{"formula": "chalcopyrite-type BeSiP2", "case": "(102) surface", "xc": "r²SCAN+rVV10", "surface energy [J/m²]": 1.42}
{"formula": "NbNi", "sg": "Fd-3m", "xc": "r²SCAN", "formation energy [eV per atom]": -0.13, "lab value": "NbNi (phase not stated): formation enthalpy -45.2 kJ/mol, or -0.234 eV/atom"}